With optPBE-vdW, we obtain for Fe2Co3 [R-3m] (remark: not the ground state) a net magnetization of 1.68 μB per atom.